- ordered Sn0.5Ge0.5Se0.5Te0.5, freestanding sheet, uniaxial ΔL/L0 = -1.6% along the in-plane direction orthogonal to a shortest lattice vector: PBE+D3(BJ) (remark: doubtful) electron affinity 3.46 eV
- CaI2, freestanding sheet: r²SCAN electron affinity 2.67 eV
- HgZnBr4, sheet: MS2 electron affinity 4.64 eV
- Sc2Ge2Se5, sheet, -1% biaxial strain in its plane: r2SCAN+rVV10 electron affinity 4.69 eV
- SnSe, freestanding sheet, biaxially strained in plane by +1%: PBE electron affinity 3.43 eV
- Mg2SnSe6S, sheet: PBE (remark: doubtful) electron affinity 4.53 eV
- Bi4SeTe5, sheet, +2% uniaxial strain along a shortest lattice vector: PBEsol+D3 (remark: doubtful) electron affinity 4.87 eV
- PbBr2, sheet: PW91 electron affinity 4.34 eV